* SiO2 [#26]: r2SCAN meta-GGA density 1.99 g/cm³, energy above competing phases 14 meV/atom, cohesive energy 6.46 eV/atom [measured: SiO2 (amorphous, fused quartz): density 2200 kg/m³, or 2.2 g/cm³ (298 K); SiO2 (quartz, P3121): cohesive energy 446 kcal/mol (298 K)]
* ZnCuK2Te4 [#119]: r2SCAN meta-GGA density 4.89 g/cm³, energy above competing phases 44 meV/atom, cohesive energy 2.68 eV/atom, states at Fermi level 0.08 per eV per atom
* Sr2ZnAs2 [Pmmn]: r2SCAN meta-GGA density 4.78 g/cm³, energy above competing phases -61 meV/atom, cohesive energy 3.31 eV/atom
* Al2Ba3P4 [#15]: r2SCAN meta-GGA density 3.89 g/cm³, energy above competing phases 9 meV/atom, cohesive energy 4.16 eV/atom [measured: Al2Ba3P4 (orthorhombic): density 4.042 g/cm³ (200 K, calculated from X-ray cell)]
* NiAs-type CoSb: r2SCAN meta-GGA density 8.97 g/cm³, energy above competing phases 68 meV/atom, states at Fermi level 0.49 per eV per atom [measured: density 8.8 g/cm³]
* InRbH2 [#141]: r2SCAN meta-GGA density 3.62 g/cm³, energy above competing phases 26 meV/atom, cohesive energy 2.17 eV/atom
* Cr2CuSe2SCl [#156]: r2SCAN meta-GGA density 4.73 g/cm³, energy above competing phases 65 meV/atom, cohesive energy 3.72 eV/atom, states at Fermi level 0.24 per eV per atom
* Pb5Mg [#87]: r2SCAN meta-GGA density 9.40 g/cm³, energy above competing phases 161 meV/atom, cohesive energy 2.52 eV/atom, states at Fermi level 0.53 per eV per atom
* TiEuNaO4 [#129]: r2SCAN meta-GGA density 5.38 g/cm³, energy above competing phases 40 meV/atom, cohesive energy 5.75 eV/atom
* AlTl2NaF6 [#225]: r2SCAN meta-GGA density 6.65 g/cm³, energy above competing phases -29 meV/atom, cohesive energy 4.39 eV/atom
* FeCo2S6 [#58]: GGA-PBE density 4.80 g/cm³, energy above competing phases 24 meV/atom, cohesive energy 4.11 eV/atom, states at Fermi level 0.35 per eV per atom
* V3CAs [#63]: r2SCAN meta-GGA density 6.65 g/cm³, energy above competing phases 22 meV/atom, cohesive energy 5.50 eV/atom, states at Fermi level 0.66 per eV per atom
* ThPbF6 [#67]: r2SCAN+rVV10 density 7.07 g/cm³, energy above competing phases 34 meV/atom, cohesive energy 5.61 eV/atom
* ReBaO4Cl [#82]: r2SCAN meta-GGA density 4.67 g/cm³, energy above competing phases 127 meV/atom, cohesive energy 5.44 eV/atom
* Mn3Te2Se4 [P3m1]: r2SCAN+rVV10 density 6.02 g/cm³, energy above competing phases 58 meV/atom, cohesive energy 3.49 eV/atom, states at Fermi level 0.36 per eV per atom
* Na3VO4·3H2O [#146]: r2SCAN+rVV10 density 2.54 g/cm³, energy above competing phases -28 meV/atom, cohesive energy 4.19 eV/atom